Ba3Fe3Si2TaO14 (P321, No. 150), neutral silicon vacancy, pure-element reservoirs, 46-atom supercell by r2SCAN+rVV10 (remark: not the ground state) => formation energy 11.81 eV